compound & space group & system & theory & result \\
\hline
ordered Hf₀.₅Ti₀.₅O₂ & P2₁2₁2₁, orthorhombic & - & HSEsol & calculated minimum vertical band gap 4.227 eV \\
NiPt₂Mg & P4/mmm, tetragonal & FM & DFT-PBEsol & second-order elastic constant C13 147.6 GPa; second-order elastic constant C33 214.6 GPa; second-order elastic constant C44 107.6 GPa; highest spin moment of any atom 0.494 μB; Poisson's ratio (Voigt–Reuss–Hill average) 0.306; speed of sound (longitudinal, polycrystalline) 4.537 km s⁻¹ \\